DFT results

* the gas-phase oxidative addition MoI4 + SiH4 → MoH(SiH3)I4: transition-state theory with Eckart tunneling on PW6B95-D3(BJ)//ωB97X-D3(BJ) (remark: the same calculation in ωB97M-V missed its lab check on rates; part of the path wasn't followed, so the barrier may be higher; needs a change of spin, so may be far slower; may be far slower at low pressure; a path in another spin may be far faster) log10 k (k in cm³ molecule⁻¹ s⁻¹, 100 °C, singlet path, high-pressure limit) -34.1, log10 k (k in cm³ molecule⁻¹ s⁻¹, 200 °C, singlet path, high-pressure limit) -29.6, log10 k (k in cm³ molecule⁻¹ s⁻¹, 300 °C, singlet path, high-pressure limit) -26.6, log10 k (k in cm³ molecule⁻¹ s⁻¹, 400 °C, singlet path, high-pressure limit) -24.5
* wurtzite GaN (space group P6_3mc), complex of a H interstitial and P substituting for N, charge -1, Cs symmetry, local vibrational mode: the highest of 3, mainly a stretch of Ga-H: PBEsol at r2SCAN's lattice harmonic vibrational wavenumber 1728 1/cm
* gaseous Pd(OAc)⁺, singlet, cation of: (acetato)palladium: ωB97X-D3(BJ) zero-point vibrational energy (ZPVE) 1.383 eV, lowest harmonic vibrational frequency 37 1/cm, max. harmonic vib. freq. 3192 1/cm
* free-standing (110) film of 3 cation layers cut from zinc blende (F-43m) ZnO, indices in the a, b, c = 4.5, 4.5, 4.5 Å setting, adsorbate-free: one-shot HSE06 on r2SCAN+rVV10 orbitals and geometries (remark: this method missed its lab check; the k-mesh can miss a band edge) average bulk-referenced IP of the two surfaces 7.02 eV
* rutile SnO2 (space group P42/mnm), W on Sn's site, in its lowest form at each charge: r²SCAN (remark: not checked against measurements) (+2/+1) CTL above the VBM 1.32 eV, ∂(ε(+2/+1) − E_VBM)/∂P 2 meV/GPa, pressure coefficient of the energy separation from the (+2/+1) level up to the CBM 52 meV/GPa
* SiMe3Cl adsorbed on bare Si(100), with buckled dimers (p(2×2)), coverage 0.85 per nm², reacted: split into SiC3H9 (on Si) and Cl (on Si), 1 Si-Cl bond opened: r2SCAN+rVV10 (remark: this method missed its lab check; other products may be lower) E_ads for reactive adsorption from the gas phase (negative if exothermic) -2.34 eV
* bare NiSi (010) substrate (Pnma axes, b < a, c), surface Si atom (bonded to 4 Ni and Si, and to O of the adsorbate; level with the adsorbate-free surface's top heavy atom) beside intact adsorbed MoOCl4, surface coverage 0.89 nm⁻²: r2SCAN ΔSCF on r2SCAN+rVV10 geometries (remark: its lab check passed, but had no case like this; the thin slab distorts; the surface is metastable, as it has a lower form; at best metastable, as a reacted form is lower) binding energy of the Si 2p3/2 photoemission line (zero at the Fermi level, calibrated using one measured line) 99.79 eV, Si 2p3/2 CLS relative to the substrate component 0.23 eV, Si 2p3/2 initial-state shift vs. the substrate line -0.01 eV, final-state (screening) contribution to the Si 2p3/2 binding energy shift from the substrate line 0.24 eV
* clean tungsten (110) surface, reaction AlMe2(OiPr) → AlMe(OiPr)* + Me* (AlMe2(OiPr) = isopropoxodimethylaluminium) at a full inhibitor layer of acetylacetone (enol) (bound by Hacac → C5H7O2* + ½ H2; 2.7 per nm²), at a gas pressure of 10 Pa, in a 1.48 nm² simulation cell: transition-state theory on rev-vdW-DF2//r2SCAN+rVV10 (remark: not checked against measurements; from a constrained structure, not a true saddle; the product can fall back, so it assumes a further step that takes 1 s; with estimated vibrations) log10 of the site-normalised net rate (s⁻¹) at 150 °C, parallel reactions not considered -18.1, log10 of the site-normalised net rate (s⁻¹) at 250 °C, parallel reactions not considered -17.7, log10 of the site-normalised net rate (s⁻¹) at 350 °C, parallel reactions not considered -17.4
* amorphous 2:1:1 indium-gallium-zinc oxide, O atom (bonded to 3 In and 1 Ga; 3.99 Å from the defect) at interstitial H (charge -1; as a hydroxyl; nearest metals Zn at 2.4 Å, Ga at 2.9 Å, In at 2.9 Å, In at 2.9 Å and In at 3.0 Å): LAK on r2SCAN geometries (remark: such values missed their lab check; a learned potential made the glass; it may ionize in a larger cell; metals trap two of the electrons, and in HSE06 such forms are almost never as stable as charge +1; the sign means little, as η is near 1) ¹⁷O quadrupole coupling constant (C_Q) -3.23 MHz
* the gas-phase reaction SnH3(NEt2) → SnH4 + EtN=CHMe: PBE0-D3(BJ) imaginary frequency of the transition state (absolute value) 1033 1/cm, internuclear distance of the partially broken C-H bond in the activated complex 1.499 Å, internuclear distance of the partially broken Sn-N bond in the activated complex 2.352 Å, forming Sn-H bond length in the transition state 1.947 Å
* amorphous Al2O3 with 7.2 OH/nm², reaction O-H* + Ru(tmm)(CO)3 → O-Ru(CO)3(tmm·H)* (Ru(tmm)(CO)3 = tricarbonyl(trimethylenemethane)ruthenium) at a full inhibitor layer of acetylacetone (enol) (bound by Hacac + OH* → C5H7O2* + H2O; 3.6 per nm²), less one molecule per cell,, at a gas pressure of 10 Pa, in a 1.11 nm² simulation cell: transition-state theory on r2SCAN+rVV10 (remark: not checked against measurements; an unconfirmed saddle; one patch of a glass that a learned potential made; the product can fall back, so it assumes a further step that takes 1 s; the slab has a lower form; with estimated vibrations) log10 of the site-normalised net rate (s⁻¹) at 150 °C, parallel reactions not considered -19.0, log10 of the site-normalised net rate (s⁻¹) at 250 °C, parallel reactions not considered -18.1, log10 of the site-normalised net rate (s⁻¹) at 350 °C, parallel reactions not considered -17.5
* amorphous 2:3:1 indium-gallium-zinc oxide, O atom (bonded to 1 In, 1 Ga and 1 Zn; 3.63 Å from the defect) at interstitial H (charge +1; as a hydroxyl; nearest metals Ga at 2.6 Å, Zn at 2.6 Å, Ga at 2.6 Å, Ga at 2.9 Å and Ga at 3.3 Å): HSE06 on r2SCAN geometries (remark: such values missed their lab check; a learned potential made the glass) ¹⁷O quadrupole coupling constant (C_Q) -5.31 MHz
* amorphous InGaZnO4 (cooled at 270 K/ps), O atom (bonded to 2 In and 2 Zn at 1.98 to 2.42 Å), defect-free, quenched sample 4: r²SCAN (remark: such values missed their lab check; a learned potential made the glass) ¹⁷O quadrupole coupling constant (C_Q) 3.88 MHz, asymmetry parameter η of the electric field gradient tensor 0.51
* AlH(CH3)Br/Al3Sc(111) with mixed Al/Sc termination: rev-vdW-DF2 (remark: some starts fell apart, so it may be short-lived) Al–C bond length in the adsorbate 1.96 Å, C–H bond length in the adsorbate 1.10 Å, Al–H bond length in the adsorbate 1.91 Å
* amorphous In-Zn oxide (In:Zn = 5:1), In atom (with a share of the trapped electrons; neighbours O at 2.10, 2.19, 2.32, 2.34 and 2.47 Å; nearest metal In at 2.84 Å; 2.22 Å from the defect) at an O vacancy (charge 0; the missing O was bonded to 4 In; nearest metals In at 2.1 Å, In at 2.2 Å, In at 2.6 Å, In at 2.7 Å and Zn at 3.3 Å): HSE06 ΔSCF on r2SCAN geometries (remark: not checked against measurements; a learned potential made the glass; the structure isn't a minimum in HSE06) core-electron binding energy shift ΔCEBE of In 3d from the In mean in the defect-free film -0.25 eV
* otherwise hydrogen-covered germanium (110) face, band of the antisymmetric deformation of GeH3 bonded to Ge (2 modes per cell) at the reacting site before the step GeH3* → GeH* + H2(g) (at two bonded surface atoms (Ge-GeH3 and Ge-H)), 1.4 nm² per periodic cell: r2SCAN+rVV10 (remark: not checked against measurements; this method's intensities are noisy on Si and Ge, and weak ones by twofold or more) out-of-plane IR intensity per cell 2.4 km/mol